DFT results

We ran DFT-r2SCAN on Ca₄In₃Al (P4/mmm) and found that its ωp is 5.76 eV, its vF,rms is 9.10 ×10⁵ m/s, its bulk resistivity × electron mean free path is 13.9 ×10⁻¹⁶ Ω m², its minimum plasma energy ħω_p is 5.42 eV, its largest principal plasma frequency is 5.93 eV and its ρλ along the most favorable axis is 13.1 ×10⁻¹⁶ Ω m². When Zr₃Ni₁₂Al (P4/mmm) is calculated with DFT-r2SCAN, the ωp is 2.07 eV, the vF,rms is 2.30 ×10⁵ m/s, the bulk resistivity × electron mean free path is 37.4 ×10⁻¹⁶ Ω m², the minimum plasma energy ħω_p is 1.49 eV, the largest principal plasma frequency is 2.31 eV and the ρλ along the most favorable axis is 30.7 ×10⁻¹⁶ Ω m².